At the PBEsol level, Ag3Cu2Cl5 (C2/m) shows an average distance from Ag to its 6 nearest neighbors of 2.706 Å.
According to PBEsol, EuAg3Au2 (Cmmm) has an average distance from Ag to its 6 nearest neighbors of 2.784 Å.